Calculated properties

When an In atom (bonded to 6 O; 3.64 Å from the defect) at an O vacancy holding one H (charge +1; as H on metal; the missing O was bonded to 3 In; nearest metals In at 2.1 Å, In at 2.2 Å, In at 2.3 Å, In at 3.1 Å and In at 3.2 Å) in glassy In2O3 is calculated with LAK on r2SCAN geometries (remark: such values missed their lab check, which had only other elements; a learned potential made the glass; the sign means little, as η is near 1), the ¹¹⁵In quadrupole coupling C_Q (eQV_zz/h) is -279 MHz.